Simulation summary

## La4Te3S in R-3m
hybrid DFT (HSE06) results
calculated band gap Eg: 0.00 eV